DFT results

Task: estimate the harmonic transition-state theory on rev-vdW-DF2 result for the reaction Ru(EtCp)2* + H* → Ru(EtCp)* + EtCpH* on Ru(0001) precovered with 5.0 H per nm² (1.59 nm² cell, EtCpH: 1-ethylcyclopentadiene) (remark: this method missed its lab check on clean surfaces' barriers; the search may have missed a lower arrangement of the layer; only an estimate, as no saddle converged; may be too fast, as any rise to the separated fragments isn't counted).
Answer: log₁₀(k<sub>1</sub>/s⁻¹), forward step, per site with θ = 1 for each adsorbed reactant, T = 200 °C -7.8, log₁₀(k<sub>1</sub>/s⁻¹), forward step, per site with θ = 1 for each adsorbed reactant, T = 300 °C -4.2 and log₁₀(k<sub>1</sub>/s⁻¹), forward step, per site with θ = 1 for each adsorbed reactant, T = 400 °C -1.7

Task: estimate the HSE06-D3(BJ)//r²SCAN+rVV10 result for the etch step (*Ge)(*GeH)2GeCl + HCl(g) → (*Ge)(*GeH)GeCl2 + *GeH2 (HCl breaking the Ge-Ge chain bond) on H/Ge(110) at a coverage of one H on every top-layer Ge atom (periodic slab with a lateral area of 1.36 nm²) (remark: its k-points omit Γ, so the gap may be too wide).
Answer: calculated thin-slab energy gap before the reaction step, taking surface states into account 2.47 eV, highest occupied level of the slab relative to the vacuum level before reaction -5.37 eV, energy of the lowest unoccupied state of the initial slab, referenced to vacuum -2.90 eV, calculated band gap E<sub>g</sub> of the thin slab after reaction (surface states included, any gas-phase product removed) 2.12 eV, slab HOMO energy vs. vacuum after reaction, with any gas-phase product removed -5.54 eV and vacuum-aligned lowest unoccupied level of the product slab, free of gaseous products -3.42 eV